Simulation summary

a calculation of the electrons' pair interaction (RPA screening on LDA's bands, with Morel-Anderson retardation) run on Y3Zr2Sn2Sb (Cmcm) finished: Coulomb pseudopotential μ* for a phonon energy of 25 meV = 0.15